Calculated properties

compound	space group	case	theory	remark	result	lab value
Zn6S2Se3Te	P3m1	+4.5% [0001]/[1-100] shear strain	PBEsol	doubtful: the gap is so narrow that the bands may be inverted	mh* (harmonic average over directions) 0.268 m0	-
SnWO5	Pmn2_1	-	PBE	-	mh* (harmonic average over directions) 2.445 m0	-
Ca2PI	R-3m	+2.4% uniaxial strain along [11-20], other dimensions held	PBE	-	mh* (harmonic average over directions) 0.715 m0; total energy per atom referenced to zero strain 3.568 meV/atom; tension-positive uniaxial stress 1.603 GPa	-
Rb3NbO8	I-42m	-	PBE	doubtful	mh* (harmonic average over directions) 4.581 m0	-
PbTi2SnO6	P4/mmm	-	PBE	-	mh* (harmonic average over directions) 0.414 m0	-
rock-salt SrS	Fm-3m	-	LAK	-	mh* (harmonic average over directions) 0.605 m0	-
ZnPb2O3	-	2D slab	r2SCAN+rVV10	doubtful	mh* (harmonic average over directions) 0.800 m0	-
GeBi3SbS7	P3m1	-1% biaxial strain in the (0001) plane	rev-vdW-DF2	-	mh* (harmonic average over directions) 0.420 m0; total energy per atom referenced to zero strain 1.710 meV/atom; average in-plane normal stress (+ tensile, − compressive) -1.046 GPa	-
Cs2Cu2TiSe4	P4_2/mcm	P = 1.5 GPa	PBE	doubtful	mh* (harmonic average over directions) 1.587 m0	-
Zn5S2Se2Te	I-4m2	-	LDA	doubtful	mh* (harmonic average over directions) 0.264 m0	-
sodium metathioborate	R3m	-	PBE	doubtful	mh* (harmonic average over directions) 0.668 m0	-
In2GaAlN4	P3m1	biaxially strained by +1% in the (11-20) plane	PBE	-	mh* (harmonic average over directions) 0.209 m0; total energy per atom referenced to zero strain 2.322 meV/atom; average in-plane normal stress (+ tensile, − compressive) 2.846 GPa	-
BST 50/50	Amm2	-	WC	doubtful	mh* (harmonic average over directions) 1.178 m0	-
SnPtSSe3	-	sheet	PBE	-	mh* (harmonic average over directions) 0.433 m0	-
Ge4SSe3	Pm	biaxially strained by +1% in the (001) plane	LDA	-	mh* (harmonic average over directions) 0.482 m0; total energy per atom referenced to zero strain 1.439 meV/atom; average in-plane normal stress (+ tensile, − compressive) 1.065 GPa	-
ScGa2AlO6	R3	-	r2SCAN	doubtful	mh* (harmonic average over directions) 2.072 m0	-
inverse spinel magnesium gallium oxide	Imma	+1.5% uniaxial deformation along [001]	PBEsol	doubtful: the differences between the cells may be largely numerical noise or rounding	mh* (harmonic average over directions) 0.859 m0	-
Na4SnO3	Cc	biaxially strained by -1.6% in the (100) plane	PBEsol	-	mh* (harmonic average over directions) 1.936 m0; total energy per atom referenced to zero strain 2.061 meV/atom; average in-plane normal stress (+ tensile, − compressive) -1.160 GPa	-
SiSn	R3m	-	optB88-vdW	doubtful: the gap is so narrow that the bands may be inverted	mh* (harmonic average over directions) 0.052 m0	-
yttrium sesquioxide	P-42_1c	biaxially strained by +2.4% in the (110) plane, cell otherwise fixed	PBEsol	doubtful	mh* (harmonic average over directions) 3.308 m0	-
InGa3Se3S	P3m1	-	PBE+D3(BJ)	-	mh* (harmonic average over directions) 0.248 m0	-
Ga3Al2N5	R3m	biaxially strained by +0.75% in the (0001) plane	PBEsol	-	mh* (harmonic average over directions) 0.539 m0; total energy per atom referenced to zero strain 1.736 meV/atom; average in-plane normal stress (+ tensile, − compressive) 3.420 GPa	-
AgTaS3	R3c	-	r2SCAN	-	mh* (harmonic average over directions) 0.853 m0	-
In3Ga2AlN6	P3m1	-	PBEsol	doubtful: the gap is so narrow that the bands may be inverted	mh* (harmonic average over directions) 0.245 m0	-
HfWO5	C2	biaxially strained by +3.6% in the (100) plane	PBEsol	doubtful	mh* (harmonic average over directions) 3.035 m0	-
CdGeO2Cl2	Pmm2	-	LDA	doubtful	mh* (harmonic average over directions) 1.120 m0	-
Ga3Al3P5As	Pmm2	+1% uniaxial deformation along [100]	PBE+D3(BJ)	-	mh* (harmonic average over directions) 0.265 m0	-
TiO2	Pnma	-	r2SCAN	-	mh* (harmonic average over directions) 2.759 m0	TiO2 (anatase, I41/amd): hole mass = 0.8 m_e
GeSi2N4	Cc	+1% uniaxial deformation along [010]	LDA	doubtful	mh* (harmonic average over directions) 1.324 m0	-
TaVO5	Pmm2	-	LDA	-	mh* (harmonic average over directions) 2.294 m0	-
Sr2InNbO6	P4/mmm	-	LDA	doubtful: the gap is so narrow that the bands may be inverted	mh* (harmonic average over directions) 0.641 m0	-
CaGe6N8	Imm2	-	GLLB-SC	-	mh* (harmonic average over directions) 1.790 m0	-